| Formula | Space group | Method | Remark | net magnetic moment μ [μB/atom] |
|---|---|---|---|---|
| MoCo2Zn | Fm-3m | DFT-r2SCAN | - | 0.50 |
| V2Na2As2O | I4/mmm | DFT-r2SCAN | - | 0.00 |
| Sn3PbO8 | Cmmm | r2SCAN+rVV10 | - | 0.00 |
| Tb4Ca5Ge10 | Amm2 | DFT-r2SCAN | 4f moments left out | 0.03 |
| 2H-MoTe2 | P6_3/mmc | optB86b-vdW | - | 0.00 |
| AlZnON | P2_1/c | DFT-r2SCAN | - | 0.00 |
| CuScHf2N4 | P-3m1 | DFT-r2SCAN | - | 0.00 |
| Y8Rh3Pd21 | P4/mmm | DFT-r2SCAN | - | 0.00 |
| Al3Si | Pm-3m | DFT-r2SCAN | - | 0.00 |
| Sc4Au3AgO8 | P2/m | DFT-r2SCAN | - | 0.00 |
| fluorite-type LaH2 | - | DFT-r2SCAN | - | 0.00 |
| Ta2O5 | I-4m2 | DFT-r2SCAN | - | 0.00 |